Simulation summary

crystal  space group  functional  remark  Debye characteristic temperature from elastic data [K]
GaIn2N3  Pm  SOGGA11  -  400.0
Cd6BeS7  R3m  r²SCAN  -  191.2
MgBaPH  P3m1  GGA-PBEsol  -  329.9
MoNb2Si6  C222  r²SCAN  -  701.3
Mg7Se6Te  R3m  GGA-PBEsol  -  230.0
VLaO4  Pban  r²SCAN  -  451.3
WPt  Pmma  GGA-PBEsol  -  377.0
PbMg4Te2Se3  Cm  r²SCAN  -  162.1
Cu2ScNaCl6  R-3  MACE-MPA-0 (machine-learned potential)  -  211.7
Mg2CdZnO4  P-42m  GGA-PBEsol  -  388.9
TiAgLiMgSe4  I-4  SOGGA  -  165.5
Sc6Lu2InS3  C2/m  GGA-PBEsol  -  297.9
PbSnZrBa3O9  P3m1  MACE-MPA-0 (machine-learned potential)  -  428.4
CaCdTe2  P4/mmm  HISS  -  224.4
AuLaS2  Pnnm  GGA-PBEsol  -  190.5
AuCsF5  C2/m  r²SCAN  -  168.8
BaSO3  P21/m  r²SCAN  -  334.9
Al6TaTi  C2/m  GGA-PBEsol  -  579.5
TiSiC2  P3m1  GGA-PBEsol  -  684.1
Zn2GeSiP4  I-42m  GGA-PBEsol  -  454.5
SrCa2P2  P-3m1  GGA-PBEsol  -  322.2
Al3GaAs3Sb  Amm2  MACE-MPA-0 (machine-learned potential)  -  304.0
SrO4  C2/c  MACE-MPA-0 (machine-learned potential)  doubtful: it relaxed to a cell whose proportions differ from the given one's by over 8%  302.4
GaScMgO4  Imma  GGA-PBEsol  -  666.2